{"formula": "ordered BaSr0.5Ca0.5BiBr", "sg": "R3m, #160", "xc": "DD-r2SCANH", "theoretical E_gap [eV]": 2.94}
{"formula": "8H-SiC", "sg": "P6_3mc, #186", "xc": "v2-sregTM", "theoretical E_gap [eV]": 1.85, "experiment": "band gap = 2.86 eV (8H, indirect, exciton gap)"}
{"formula": "ordered CaCu2Te1.5Se0.5", "sg": "Cm, #8", "case": "at 6 gigapascals", "xc": "HSE06", "theoretical E_gap [eV]": 1.79}
{"formula": "BaO2", "sg": "Immm, #71", "xc": "r2SCAN+D3(BJ)+SOC", "theoretical E_gap [eV]": 2.54}
{"formula": "HfZr3O", "sg": "Pm-3m, #221", "xc": "HSE06", "theoretical E_gap [eV]": 0.00}
{"formula": "ordered Si1.5Ge0.5C3", "sg": "Cm, #8", "case": "(100) biaxial strain, ε = -0.75%", "xc": "r2SCAN", "theoretical E_gap [eV]": 1.04}
{"formula": "La3YSc4Sb4", "sg": "I4mm, #107", "case": "applied [001]–[100] shear of +3.6%", "xc": "HISS", "theoretical E_gap [eV]": 0.00}
{"formula": "Ta2VC2Si", "sg": "I4mm", "xc": "r2SCAN", "theoretical E_gap [eV]": 0.00}
{"formula": "BaAg2GeSi", "sg": "Fmm2, #42", "xc": "r2SCAN", "theoretical E_gap [eV]": 0.00}
{"formula": "VFe4AlSi2", "sg": "R-3m, #166", "case": "(10-10) biaxial strain, ε = -1.5%", "xc": "HSE06", "theoretical E_gap [eV]": 1.42}
{"formula": "Ca2AuN", "sg": "R-3m, #166", "xc": "HSE06", "theoretical E_gap [eV]": 1.36}
{"formula": "Ca3Cu2Zn2P4", "sg": "P-3m1", "case": "-4.5% uniaxial strain along [0001]", "xc": "r2SCAN", "theoretical E_gap [eV]": 0.31}